Simulation summary

| Compound | Symmetry | Method | Atomic volume [Å³ per atom] |
|---|---|---|---|
| AlTiN₂ (aluminum titanium nitride) | R3̄m, #166 | r2SCAN+rVV10 | 9 |